Computed values

Formula  Space group  System  Theory  Remark  Surface energy [J/m2]
titanium tin carbide (Ti3SnC)  P4/mbm  (100) surface, 8.9-Å-thick slab  r2SCAN+SOC  -  2.1
ordered Hg0.25Zn0.75S(11-20) slab  P3m1  5.8-Å-thick slab  HSE06  -  0.4
GaAlPSb  Cm  (010) surface, 4.1 Å film  r2SCAN  -  0.5
TiTa6Nb2 intermetallic  P-3m1  (11-20) surface, 9.2-Å-thick slab  HSEsol  doubtful: it includes the strain energy of another functional's geometry  2.6
zinc metasilicate(010) slab  Pnc2  7.2-Å-thick slab  PBEsol  -  0.8
TaNb2Mo3  Cmmm  (010) surface, 9.2 Å film  r2SCAN+rVV10  -  2.9
BaCaZn intermetallic  P4/nmm  (100) surface, 9.6-Å-thick slab  PET-OMAD-S (machine-learned potential)  -  0.5
LaZnPO(100) slab  P4/nmm  12.0-Å-thick slab  BEEF-vdW  doubtful: it includes the strain energy of another functional's geometry  0.9
RhPt3 intermetallic  I4/mmm  (100) surface, 9.7-Å-thick slab  r2SCAN  -  2.2
La2In intermetallic  Pnma  (001) surface, 4.9-Å-thick slab  SevenNet-0 (machine-learned potential)  doubtful  0.6
vanadium nickel germanide (VNi6Ge6)  P6/mmm  (10-11) surface, 11.3-Å-thick slab  r2SCAN+rVV10  doubtful: it includes the strain energy of another functional's geometry  1.7
V6Mo intermetallic  C2/m  (100) surface, 4.4-Å-thick slab  PET-MAD-S 1.6 (machine-learned potential)  -  3.1
barium copper bismuth arsenide (BaCuBiAs)  P4/nmm  (100) surface, 10.9-Å-thick slab  SevenNet-0 (machine-learned potential)  -  0.3
Ir2ZnAl intermetallic  Fm-3m  (110) surface, 8.5-Å-thick slab  WC  doubtful: it includes the strain energy of another functional's geometry  2.3
AgSbS2  Pnma  (010) surface, 9.6 Å film  HSEsol+SOC  doubtful: it includes the strain energy of another functional's geometry  0.2
bismuth dioxide(001) slab  C2/c  9.3-Å-thick slab  SevenNet-0 (machine-learned potential)  -  0.8
TiW2 intermetallic  I4/mmm  (001) surface, 19.0-Å-thick slab  WC  doubtful: it includes the strain energy of another functional's geometry  4.4
UCo intermetallic  I213  (110) surface, 4.4-Å-thick slab  SOGGA  doubtful: it includes the strain energy of another functional's geometry  2.4
strontium hafnium tin oxide (Sr2HfSnO6)  I4/m  (100) surface, 5.7-Å-thick slab  PBEsol  -  1.1
ordered Mg0.25Cd0.75S0.5Te0.5(010) slab  Cm  8.7-Å-thick slab  HSE06  -  0.3
MgSc4Al5 intermetallic  P4/mmm  (101) surface, 9.3-Å-thick slab  SOGGA  doubtful: it includes the strain energy of another functional's geometry  1.6
calcium cobalt arsenide (CaCo4As2)  P42/mnm  (100) surface, 14.4-Å-thick slab  HISS  doubtful: it includes the strain energy of another functional's geometry  0.7
Ta4Mo3 intermetallic  C2/m  (100) surface, 5.1-Å-thick slab  r2SCAN  -  3.0
TiTaW4 intermetallic  Cmmm  (100) surface, 4.5-Å-thick slab  HSE06  doubtful: it includes the strain energy of another functional's geometry  3.3